[HISS] oxygen-vacancy–nitrogen complex near the amorphous SiO2/amorphous InGaZnO4 interface (model no. 2), 0.5 Å into the amorphous SiO2 from interface 2 (remark: one site in one model; includes a wider rearrangement of the stack; the same calculation in HSE06 missed its lab check): Fermi level above the amorphous InGaZnO4 VBM at which charge states +3 and +2 have equal formation energy = 2.09 eV, Fermi level above the amorphous InGaZnO4 VBM at which charge states 0 and -1 have equal formation energy = 2.84 eV